Simulation summary

Calculations on V2Ir6B (vanadium iridium boride) [Fm-3m, no. 225] with r2SCAN yield a largest atom-resolved magnetic moment of 1.51 μ_B, a saturation magnetic polarisation Js of 0.22 T, an absolute DOS spin polarization at EF of 57 % and an energy of the lowest non-ferromagnetic order relative to the ferromagnetic state of 47 meV per magnetic atom.
With r²SCAN+U, we obtain for MnReF6 (manganese rhenium fluoride) [R-3, no. 148] a largest atom-resolved magnetic moment of 4.26 μ_B and a saturation magnetic polarisation Js of 0.21 T.
With PBE, we obtain for Na2NiMnF6 (sodium nickel manganese fluoride) [P21/c, no. 14] a largest atom-resolved magnetic moment of 4.05 μ_B and a saturation magnetic polarisation Js of 0.28 T.
Calculations on VRuP [Pmmn] with PBEsol (remark: the magnetic order is undecided) yield a largest atom-resolved magnetic moment of 0.60 μ_B, a saturation magnetic polarisation Js of 0.00 T, an absolute DOS spin polarization at EF of 0.0 % and an energy of the lowest non-ferromagnetic order relative to the ferromagnetic state of -2 meV per magnetic atom.
With r2SCAN, we obtain for Rb2NaMnF6 (rubidium sodium manganese fluoride) [I4/mmm, no. 139] (remark: the magnetic order is undecided) a largest atom-resolved magnetic moment of 3.26 μ_B, a saturation magnetic polarisation Js of 0.31 T and an energy of the lowest non-ferromagnetic order relative to the ferromagnetic state of 0.0 meV per magnetic atom.
Calculations on Li2TiVO4 (lithium titanium vanadium oxide) [Imma, no. 74] with r²SCAN+U (remark: the magnetic order is undecided) yield a largest atom-resolved magnetic moment of 1.93 μ_B, a saturation magnetic polarisation Js of 0.00 T and an energy of the lowest non-ferromagnetic order relative to the ferromagnetic state of -50 meV per magnetic atom.
With PBE, we obtain for intermetallic ZrFe6Co4Zn [P-4m2, no. 115] a largest atom-resolved magnetic moment of 2.70 μ_B, a saturation magnetic polarisation Js of 1.47 T, an absolute DOS spin polarization at EF of 7 % and an energy of the lowest non-ferromagnetic order relative to the ferromagnetic state of 118 meV per magnetic atom.
Calculations on CsFe2(PO4)2 [I-4, no. 82] with r2SCAN yield a largest atom-resolved magnetic moment of 3.54 μ_B, a saturation magnetic polarisation Js of 0.00 T, an absolute DOS spin polarization at EF of 0.0 % and an energy of the lowest non-ferromagnetic order relative to the ferromagnetic state of -12 meV per magnetic atom.
With r²SCAN+rVV10, we obtain for CsLaMnSe3 (cesium lanthanum manganese selenide) [Cmcm, no. 63] a largest atom-resolved magnetic moment of 4.17 μ_B, a saturation magnetic polarisation Js of 0.00 T and an energy of the lowest non-ferromagnetic order relative to the ferromagnetic state of -42 meV per magnetic atom.
With r²SCAN+rVV10, we obtain for NaFe4S4 (sodium iron sulfide) [P1, no. 1] a largest atom-resolved magnetic moment of 3.07 μ_B, a saturation magnetic polarisation Js of 0.00 T and an energy of the lowest non-ferromagnetic order relative to the ferromagnetic state of -151 meV per magnetic atom.
With r²SCAN+rVV10, we obtain for Rb4CuO2Br2 [Ibam, no. 72] a largest atom-resolved magnetic moment of 0.58 μ_B, a saturation magnetic polarisation Js of 0.00 T and an energy of the lowest non-ferromagnetic order relative to the ferromagnetic state of -8 meV per magnetic atom.
Calculations on TaNbS4 (tantalum niobium sulfide) [R3m, no. 160] with r²SCAN+rVV10 yield a largest atom-resolved magnetic moment of 0.45 μ_B, a saturation magnetic polarisation Js of 0.15 T, an absolute DOS spin polarization at EF of 64 % and an energy of the lowest non-ferromagnetic order relative to the ferromagnetic state of 1 meV per magnetic atom.
With r²SCAN+U, we obtain for NiMnFeF6 [Cm] a largest atom-resolved magnetic moment of 4.26 μ_B, a saturation magnetic polarisation Js of 0.73 T and an energy of the lowest non-ferromagnetic order relative to the ferromagnetic state of -14.3 meV per magnetic atom.
With r2SCAN, we obtain for intermetallic MgNi11 [Immm, no. 71] a largest atom-resolved magnetic moment of 0.89 μ_B, a saturation magnetic polarisation Js of 0.65 T, an absolute DOS spin polarization at EF of 69 % and an energy of the lowest non-ferromagnetic order relative to the ferromagnetic state of 47 meV per magnetic atom.
Calculations on KLaTiReO6 [P42/mmc, no. 131] with r2SCAN yield a largest atom-resolved magnetic moment of 1.15 μ_B, a saturation magnetic polarisation Js of 0.00 T, an absolute DOS spin polarization at EF of 0.0 % and an energy of the lowest non-ferromagnetic order relative to the ferromagnetic state of -188 meV per magnetic atom.
Calculations on Li2NiCoO4 (lithium nickel cobalt oxide) [Imma, no. 74] with r²SCAN+U yield a largest atom-resolved magnetic moment of 1.02 μ_B.
With r2SCAN, we obtain for intermetallic FeBe3 [I4/mmm, no. 139] a largest atom-resolved magnetic moment of 0.63 μ_B, a saturation magnetic polarisation Js of 0.00 T and an energy of the lowest non-ferromagnetic order relative to the ferromagnetic state of -4.2 meV per magnetic atom.
With r2SCAN, we obtain for Sr2MnAlAsO3 [P4/nmm, no. 129] a largest atom-resolved magnetic moment of 3.67 μ_B and a saturation magnetic polarisation Js of 0.00 T.
Calculations on YFeI (yttrium iron iodide) [P63/mmc, no. 194] with r²SCAN+rVV10 (remark: the magnetic order is undecided) yield a largest atom-resolved magnetic moment of 1.88 μ_B, a saturation magnetic polarisation Js of 0.18 T, an absolute DOS spin polarization at EF of 64 % and an energy of the lowest non-ferromagnetic order relative to the ferromagnetic state of 0.0 meV per magnetic atom.
With r2SCAN, we obtain for Ruddlesden-Popper Sr2CoO4 a largest atom-resolved magnetic moment of 1.69 μ_B, a saturation magnetic polarisation Js of 0.26 T and an absolute DOS spin polarization at EF of 66 %.
With r2SCAN, we obtain for Mg2Ti3F15 [P2/m] (remark: the magnetic order is undecided) a largest atom-resolved magnetic moment of 0.32 μ_B, a saturation magnetic polarisation Js of 0.04 T, an absolute DOS spin polarization at EF of 100 % and an energy of the lowest non-ferromagnetic order relative to the ferromagnetic state of 0.0 meV per magnetic atom.
In experiments on CeAl2 (Fd-3m), the ordered moment is 0.89 μB (for Ce, maximum value in modulated-moment structure). Calculations on intermetallic CeAl2 [Fd-3m, no. 227] with r2SCAN yield a largest atom-resolved magnetic moment of 0.95 μ_B.
With r²SCAN+U, we obtain for KMnZrF7 (potassium manganese zirconium fluoride) [Cmcm, no. 63] (remark: the magnetic order is undecided) a largest atom-resolved magnetic moment of 4.28 μ_B, a saturation magnetic polarisation Js of 0.39 T and an energy of the lowest non-ferromagnetic order relative to the ferromagnetic state of 0.0 meV per magnetic atom.
With r2SCAN, we obtain for CuPdF6 [R-3] a largest atom-resolved magnetic moment of 0.79 μ_B and a saturation magnetic polarisation Js of 0.00 T.
With r²SCAN+U+rVV10, we obtain for Cs2NiPdCl6 (cesium nickel palladium chloride) [P4/mmm, no. 123] a largest atom-resolved magnetic moment of 1.64 μ_B, a saturation magnetic polarisation Js of 0.00 T and an energy of the lowest non-ferromagnetic order relative to the ferromagnetic state of -97.6 meV per magnetic atom.
With r²SCAN+rVV10, we obtain for ZrTiF6 (zirconium titanium fluoride) [R-3, no. 148] a largest atom-resolved magnetic moment of 1.28 μ_B, a saturation magnetic polarisation Js of 0.18 T and an energy of the lowest non-ferromagnetic order relative to the ferromagnetic state of 22 meV per magnetic atom.
With r2SCAN, we obtain for Mn3Cr2O8 (manganese chromium oxide) [P1, no. 1] a largest atom-resolved magnetic moment of 3.64 μ_B, a saturation magnetic polarisation Js of 0.46 T and an energy of the lowest non-ferromagnetic order relative to the ferromagnetic state of -47 meV per magnetic atom.
Calculations on Li3SrMnN3 [R-3] with PBE yield a largest atom-resolved magnetic moment of 1.43 μ_B, a saturation magnetic polarisation Js of 0.00 T and an energy of the lowest non-ferromagnetic order relative to the ferromagnetic state of -98 meV per magnetic atom.
In the lab, KMnF4 (phase not stated) shows an ordered moment of 2.83 μB (for Mn, 1.5 K, neutron powder diffraction). With r²SCAN+U+rVV10, we obtain for KMnF4 (potassium manganese fluoride) [C2/m, no. 12] (remark: the magnetic order is undecided) a largest atom-resolved magnetic moment of 3.23 μ_B, a saturation magnetic polarisation Js of 0.53 T and an energy of the lowest non-ferromagnetic order relative to the ferromagnetic state of 0.0 meV per magnetic atom.
Measurements on LaTiO3 (orthorhombic, Pnma) find an ordered moment of 0.46 μB (for Ti). Measurements on LaTiO3 (phase not stated) find a saturation moment per atom of 0.0014 μB (4.2 K, weak ferromagnet). Calculations on LaTiO3 (lanthanum titanium oxide) [R-3c, no. 167] with r²SCAN+U yield a largest atom-resolved magnetic moment of 0.64 μ_B, a saturation magnetic polarisation Js of 0.00 T and an energy of the lowest non-ferromagnetic order relative to the ferromagnetic state of -20 meV per magnetic atom.
As measured, MnCoP (Pnma) has a saturation moment per atom of 1 μB (approximate). With r²SCAN+rVV10, we obtain for MnCoP (manganese cobalt phosphide) [P4/nmm, no. 129] a largest atom-resolved magnetic moment of 3.38 μ_B, a saturation magnetic polarisation Js of 0.00 T, an absolute DOS spin polarization at EF of 0.0 % and an energy of the lowest non-ferromagnetic order relative to the ferromagnetic state of -43 meV per magnetic atom.
With r²SCAN+rVV10, we obtain for RbCrF4 (rubidium chromium fluoride) [P4/mmm, no. 123] a largest atom-resolved magnetic moment of 2.35 μ_B, a saturation magnetic polarisation Js of 0.00 T and an energy of the lowest non-ferromagnetic order relative to the ferromagnetic state of -44 meV per magnetic atom.